- aqueous reaction between the OH⁻ anion and SiH3-Cl that breaks the Si–Cl bond, 3 further explicit waters, etchant at 1 mol/L, direct path with no adduct: PBE0-D3(BJ)/SMD//B3LYP-D4 (remark: this method missed its lab check; no saddle was found, so a constrained structure stands in for it; in ωB97M-V/SMD it lies below a neighboring minimum, so is no barrier from that side) Gibbs energy of the transition state relative to the separated reactants (Si-O forms, Si-Cl breaks and H transfer, 25 °C) 30.8 kJ/mol